First-principles data

Compound & Symmetry & Functional & Result \\
\hline
InZr$_{4}$S$_{8}$ & R$\bar{3}$m, no. 166 & r2SCAN+rVV10 & main component V$_{zz}$ of the EFG tensor at In -2.97 ×10²¹ V/m²; EFG asymmetry (In) 0.00; magnitude of e²qQ/h at the In site 55.4 MHz; highest NQR transition frequency for In 9.23 MHz \\
Cs$_{2}$TiP$_{2}$ & Ibam, no. 72 & r2SCAN+rVV10 & main component V$_{zz}$ of the EFG tensor at Cs -6.28 ×10²¹ V/m²; EFG asymmetry (Cs) 0.37; magnitude of e²qQ/h at the Cs site 0.521 MHz; highest NQR transition frequency for Cs 0.110 MHz; main component V$_{zz}$ of the EFG tensor at Ti -5.23 ×10²¹ V/m²; EFG asymmetry (Ti) 0.02 \\
WCo$_{6}$Al$_{5}$ & Cmmm, no. 65 & r²SCAN & main component V$_{zz}$ of the EFG tensor at W -6.85 ×10²¹ V/m²; EFG asymmetry (W) 0.28 \\
FeAl$_{6}$Si$_{2}$ & P$\bar{6}$2m, no. 189 & r²SCAN & main component V$_{zz}$ of the EFG tensor at Fe 7.79 ×10²¹ V/m²; EFG asymmetry (Fe) 0.03; main component V$_{zz}$ of the EFG tensor at Si 1.43 ×10²¹ V/m²; EFG asymmetry (Si) 0.02 \\
MnNi7 & Fm-3m & r²SCAN & main component V$_{zz}$ of the EFG tensor at Mn 0.00 ×10²¹ V/m² \\
K3GeTe3 & C2/c & r2SCAN+rVV10 & main component V$_{zz}$ of the EFG tensor at Ge -3.29 ×10²¹ V/m²; EFG asymmetry (Ge) 0.40; magnitude of e²qQ/h at the Ge site 15.6 MHz; highest NQR transition frequency for Ge 2.56 MHz \\
La$_{2}$Ni$_{2}$Sb & P4/mbm, no. 127 & r²SCAN & main component V$_{zz}$ of the EFG tensor at La -6.63 ×10²¹ V/m²; EFG asymmetry (La) 0.55; magnitude of e²qQ/h at the La site 33.0 MHz; highest NQR transition frequency for La 6.85 MHz; main component V$_{zz}$ of the EFG tensor at Ni 7.46 ×10²¹ V/m²; EFG asymmetry (Ni) 0.09 \\
CrPa$_{8}$S$_{17}$ & C2/m, no. 12 & r²SCAN & main component V$_{zz}$ of the EFG tensor at Cr 0.80 ×10²¹ V/m²; EFG asymmetry (Cr) 0.70; magnitude of e²qQ/h at the Cr site 2.90 MHz; highest NQR transition frequency for Cr 1.56 MHz \\
Zr$_{4}$Nb$_{2}$Ga$_{3}$N$_{3}$ & C2/c, no. 15 & r²SCAN & main component V$_{zz}$ of the EFG tensor at Nb -0.38 ×10²¹ V/m²; EFG asymmetry (Nb) 0.64; magnitude of e²qQ/h at the Nb site 2.96 MHz; highest NQR transition frequency for Nb 0.476 MHz \\
KSnMoF$_{6}$ & P3, no. 143 & r2SCAN+U & main component V$_{zz}$ of the EFG tensor at K -0.55 ×10²¹ V/m²; EFG asymmetry (K) 0.00; magnitude of e²qQ/h at the K site 0.806 MHz; highest NQR transition frequency for K 0.403 MHz; main component V$_{zz}$ of the EFG tensor at Sn -13.0 ×10²¹ V/m²; EFG asymmetry (Sn) 0.00 \\
MgAl$_{5}$ & Amm2, no. 38 & r²SCAN & main component V$_{zz}$ of the EFG tensor at Mg 0.05 ×10²¹ V/m²; EFG asymmetry (Mg) 0.14; magnitude of e²qQ/h at the Mg site 0.227 MHz; highest NQR transition frequency for Mg 0.068 MHz \\
Pd$_{15}$Zn$_{4}$Bi & P4/mmm, no. 123 & r²SCAN & main component V$_{zz}$ of the EFG tensor at Bi 7.58 ×10²¹ V/m²; EFG asymmetry (Bi) 0.00; magnitude of e²qQ/h at the Bi site 77.4 MHz; highest NQR transition frequency for Bi 12.9 MHz \\
NbFeAs & Pnma, no. 62 & r²SCAN & main component V$_{zz}$ of the EFG tensor at Nb -3.33 ×10²¹ V/m²; EFG asymmetry (Nb) 0.33; magnitude of e²qQ/h at the Nb site 25.7 MHz; highest NQR transition frequency for Nb 4.25 MHz; main component V$_{zz}$ of the EFG tensor at Fe -2.25 ×10²¹ V/m²; EFG asymmetry (Fe) 0.51 \\
C$_{14}$H$_{8}$Cl$_{5}$O$_{3}$PS & P$\bar{1}$, no. 2 & r2SCAN+rVV10 & main component V$_{zz}$ of the EFG tensor at P -6.05 ×10²¹ V/m²; EFG asymmetry (P) 0.57; main component V$_{zz}$ of the EFG tensor at S 17.7 ×10²¹ V/m²; EFG asymmetry (S) 0.16; magnitude of e²qQ/h at the S site 29.7 MHz; highest NQR transition frequency for S 14.9 MHz \\
Rb$_{2}$SeBr$_{2}$Cl$_{4}$ & I4/mmm, no. 139 & r2SCAN+rVV10 & main component V$_{zz}$ of the EFG tensor at Rb 0.50 ×10²¹ V/m²; EFG asymmetry (Rb) 0.00; magnitude of e²qQ/h at the Rb site 1.62 MHz; highest NQR transition frequency for Rb 0.810 MHz; main component V$_{zz}$ of the EFG tensor at Se -8.24 ×10²¹ V/m²; EFG asymmetry (Se) 0.00 \\
BaCu2Sn2 & C2/m & r²SCAN & main component V$_{zz}$ of the EFG tensor at Ba -6.71 ×10²¹ V/m²; EFG asymmetry (Ba) 0.43; magnitude of e²qQ/h at the Ba site 38.3 MHz; highest NQR transition frequency for Ba 19.7 MHz; main component V$_{zz}$ of the EFG tensor at Cu 3.44 ×10²¹ V/m²; EFG asymmetry (Cu) 0.22 \\
Cr$_{4}$RhIr & F$\bar{4}$3m, no. 216 & r²SCAN & main component V$_{zz}$ of the EFG tensor at Cr -6.14 ×10²¹ V/m²; EFG asymmetry (Cr) 0.00; magnitude of e²qQ/h at the Cr site 22.3 MHz; highest NQR transition frequency for Cr 11.1 MHz; main component V$_{zz}$ of the EFG tensor at Rh 0.00 ×10²¹ V/m²; main component V$_{zz}$ of the EFG tensor at Ir 0.00 ×10²¹ V/m² \\
W$_{3}$BC & Cmcm, no. 63 & r²SCAN & main component V$_{zz}$ of the EFG tensor at B 0.57 ×10²¹ V/m²; EFG asymmetry (B) 0.76; magnitude of e²qQ/h at the B site 0.562 MHz; highest NQR transition frequency for B 0.307 MHz; main component V$_{zz}$ of the EFG tensor at C -0.96 ×10²¹ V/m²; EFG asymmetry (C) 0.40 \\
CaH$_{2}$P$_{4}$O$_{12}$ & P2$_{1}$/c, no. 14 & r²SCAN & main component V$_{zz}$ of the EFG tensor at Ca 2.32 ×10²¹ V/m²; EFG asymmetry (Ca) 0.68; magnitude of e²qQ/h at the Ca site 2.29 MHz; highest NQR transition frequency for Ca 0.467 MHz; main component V$_{zz}$ of the EFG tensor at H 2.39 ×10²¹ V/m²; EFG asymmetry (H) 0.06 \\
Hf$_{5}$Rh$_{6}$Pd & Immm, no. 71 & r²SCAN & main component V$_{zz}$ of the EFG tensor at Pd -4.12 ×10²¹ V/m²; EFG asymmetry (Pd) 0.94; magnitude of e²qQ/h at the Pd site 65.7 MHz; highest NQR transition frequency for Pd 17.6 MHz \\
Hf2RhZn & P4/mmm & r²SCAN & main component V$_{zz}$ of the EFG tensor at Hf -1.68 ×10²¹ V/m²; EFG asymmetry (Hf) 0.00; magnitude of e²qQ/h at the Hf site 137 MHz; highest NQR transition frequency for Hf 29.4 MHz; main component V$_{zz}$ of the EFG tensor at Rh -5.73 ×10²¹ V/m²; EFG asymmetry (Rh) 0.00 \\
LiSnSbCl$_{6}$ & P312, no. 149 & r2SCAN+rVV10 & main component V$_{zz}$ of the EFG tensor at Li -0.013 ×10²¹ V/m²; EFG asymmetry (Li) 0.00; magnitude of e²qQ/h at the Li site 0.013 MHz; highest NQR transition frequency for Li 0.006 MHz; main component V$_{zz}$ of the EFG tensor at Sn 0.081 ×10²¹ V/m²; EFG asymmetry (Sn) 0.00 \\
Ca$_{3}$PdSb$_{3}$ & C2/m, no. 12 & r2SCAN+rVV10 & main component V$_{zz}$ of the EFG tensor at Pd 2.95 ×10²¹ V/m²; EFG asymmetry (Pd) 0.41; magnitude of e²qQ/h at the Pd site 47.0 MHz; highest NQR transition frequency for Pd 13.7 MHz \\
Pd$_{6}$AuZn & C2/m, no. 12 & r²SCAN & main component V$_{zz}$ of the EFG tensor at Zn 0.77 ×10²¹ V/m²; EFG asymmetry (Zn) 0.09; magnitude of e²qQ/h at the Zn site 2.27 MHz; highest NQR transition frequency for Zn 0.681 MHz \\
AlAu2Bi & R-3m & r²SCAN & main component V$_{zz}$ of the EFG tensor at Al 4.21 ×10²¹ V/m²; EFG asymmetry (Al) 0.00; magnitude of e²qQ/h at the Al site 14.9 MHz; highest NQR transition frequency for Al 4.48 MHz; main component V$_{zz}$ of the EFG tensor at Bi 27.9 ×10²¹ V/m²; EFG asymmetry (Bi) 0.00 \\
Ta$_{8}$VC$_{4}$S$_{8}$ & R$\bar{3}$m, no. 166 & r²SCAN & main component V$_{zz}$ of the EFG tensor at V -0.75 ×10²¹ V/m²; EFG asymmetry (V) 0.21; magnitude of e²qQ/h at the V site 0.937 MHz; highest NQR transition frequency for V 0.200 MHz \\
ScMg3Cu8 & R3m & r²SCAN & main component V$_{zz}$ of the EFG tensor at Sc -0.63 ×10²¹ V/m²; EFG asymmetry (Sc) 0.00; magnitude of e²qQ/h at the Sc site 3.36 MHz; highest NQR transition frequency for Sc 0.720 MHz \\
BaCu9Si4 & I4/mcm & r²SCAN & main component V$_{zz}$ of the EFG tensor at Ba -1.88 ×10²¹ V/m²; EFG asymmetry (Ba) 0.00; magnitude of e²qQ/h at the Ba site 10.7 MHz; highest NQR transition frequency for Ba 5.35 MHz; main component V$_{zz}$ of the EFG tensor at Si 1.70 ×10²¹ V/m²; EFG asymmetry (Si) 0.65 \\
Ba$_{2}$AgZn$_{5}$ & Cmcm, no. 63 & r²SCAN & main component V$_{zz}$ of the EFG tensor at Ag 12.8 ×10²¹ V/m²; EFG asymmetry (Ag) 0.51 \\
C$_{11}$H$_{13}$N$_{3}$O$_{9}$Zn & P$\bar{1}$, no. 2 & r2SCAN+rVV10 & main component V$_{zz}$ of the EFG tensor at Zn -4.67 ×10²¹ V/m²; EFG asymmetry (Zn) 0.85; magnitude of e²qQ/h at the Zn site 13.8 MHz; highest NQR transition frequency for Zn 3.74 MHz \\
C$_{18}$N$_{2}$S$_{2}$Br$_{2}$F$_{10}$ & P2$_{1}$/c, no. 14 & r2SCAN+rVV10 & main component V$_{zz}$ of the EFG tensor at N -8.18 ×10²¹ V/m²; EFG asymmetry (N) 0.03; magnitude of e²qQ/h at the N site 4.04 MHz; highest NQR transition frequency for N 3.06 MHz; main component V$_{zz}$ of the EFG tensor at S 16.4 ×10²¹ V/m²; EFG asymmetry (S) 0.57 \\
Sr$_{3}$MgSn$_{3}$ & C2/m, no. 12 & r²SCAN & main component V$_{zz}$ of the EFG tensor at Mg -0.45 ×10²¹ V/m²; EFG asymmetry (Mg) 0.76; magnitude of e²qQ/h at the Mg site 2.15 MHz; highest NQR transition frequency for Mg 0.592 MHz \\